First-principles data

r²SCAN run on Pd2CaBa2 (P4/mbm, #127), (1 0 0) slab finished: vacuum work function = 2.49 eV
DFT-LDA run on LaSb2O4Cl (P4/mmm, #123) finished: hydrogenic donor ionization energy E_D = 1.92 meV, donor Bohr radius = 76.4 angstrom, total (electronic + ionic) dielectric constant ε_0 for screening of a point charge = 51.5